{"formula": "wurtzite AlN with Li on 4.17% of the cation sites and Ti on 8.33% of the cation sites", "case": "stress-free, one quasi-random Al42Ti4Li2N48 cell", "xc": "r2SCAN meta-GGA", "remark": "the same calculation in HSE06 missed its lab check", "calculated band gap Eg (counting any defect levels) [eV]": 2.41}
{"formula": "orthorhombic Pca2₁ HfO₂", "case": "(101) film at +1% biaxial strain, lowest unconstrained path found for polarization reversal in 32 formula units", "xc": "HSE06 on r2SCAN+rVV10 geometries", "calculated band gap Eg (at the transition state) [eV]": 6.12}
{"formula": "perovskite LaScO3", "case": "(110) film at +2% biaxial strain, space group Pnma", "xc": "HSE06 on r2SCAN+rVV10 geometries", "remark": "not checked against measurements", "calculated band gap Eg [eV]": 5.93}
{"formula": "m-HfO₂ (space group P21/c) with substitutional Gd at 6.25% and Si at 3.12% of cation sites plus charge-compensating vacancies at 1.56% of O sites", "case": "stress-free, one quasi-random Hf29Gd2SiO63 cell", "xc": "HSE06 hybrid DFT", "remark": "not checked against measurements; 4f levels left out", "calculated band gap Eg (counting any defect levels) [eV]": 5.67}